A Ga atom (bonded to 4 O; 2.94 Å from the defect) at an O vacancy holding two H (charge +2; as one H on metal and a hydroxyl; the missing O was bonded to 3 Ga; nearest metals Ga at 1.8 Å, Ga at 1.9 Å, Ga at 2.3 Å, Ga at 3.0 Å and Ga at 3.7 Å) in amorphous form of Ga2O3 was studied in LAK on r2SCAN geometries (remark: such values missed their lab check; a learned potential made the glass), where its ⁷¹Ga quadrupolar coupling constant C_Q equals -12.7 MHz.